Within r2SCAN meta-GGA, Ca2Ni2In (Immm) is found to have a formation energy of -0.26 eV per atom.
Within r2SCAN meta-GGA, Sc6C2O (C2/m) is found to have a formation energy of -1.12 eV per atom.